Computed values

Task: estimate the harmonic transition-state theory on rev-vdW-DF2 result for the reaction Mo(Cp)* → Mo* + (Cp)* on Mo(110) precovered with 10.7 O per nm² (A = 1.12 nm²) (remark: this method missed its lab check on clean surfaces' barriers; the layer rearranges into a higher form than its reference, and a lower one may exist; the layer has a lower arrangement that the search missed; the saddle has no imaginary mode on a rigid slab; DFT didn't follow the whole path).
Answer: base-10 logarithm of the per-site reverse rate constant in s⁻¹ at 300 °C and unit coverages -2.4

Task: estimate the harmonic transition-state theory on rev-vdW-DF2 result for RuO(CH2CHCHCH2)(ads) → RuO(ads) + CH2CHCHCH2(ads) on Ru(10-15) (remark: this method missed its lab check on barriers; the path may not begin at the reactant's pose; no saddle, as the path falls straight to the products).
Answer: base-10 logarithm of the per-site reverse rate constant in s⁻¹ at 300 °C and unit coverages 5.6